HISS predicts that a (100)-oriented Sc4TiN4 surface (I4/m, no. 87) (d_slab = 7.0 Å) (remark: doubtful: it includes the strain energy of another functional's geometry) has a surface formation energy of 1.99 J m-2.

r2SCAN+rVV10 predicts that a (110)-oriented Ta4MoCr surface (P4/mmm, no. 123) (d_slab = 6.7 Å) has an electron work function of 4.81 eV.

GGA-PBEsol gives CaPdZn2Ge (C2, no. 5) a DOS near EF (about ±0.4 eV) of 0.476 states/eV per atom.

r²SCAN predicts that Sb substituting for Pt (site 1 of 2) in Pt3Al (I4/mcm) (1 in 24) has a unit-cell edge length a of 5.548 Å, a unit-cell parameter c of 7.770 Å, an average bond length at the dopant site (12 nearest neighbors) of 2.819 Å and a volume change per atom of 1.327 %.